| formula | system | method | remark | increase in resistance-area product over the clean boundary [fΩ m²] | ASR (area-specific resistance) [fΩ m²] | average probability of electron reflection [%] | area-normalised Landauer conductance, G/A [×10¹⁵ S/m²] |
|---|---|---|---|---|---|---|---|
| ruthenium at the Σ5 [001](210) symmetrical tilt grain boundary in fcc rhodium | substitutional at Rh site, 1.24 solute atoms/nm² | r2SCAN + Landauer transport | this method missed its lab check on pure metals' clean boundaries; may not be converged | 0.026 | 0.334 | 44.1 | 1.318 |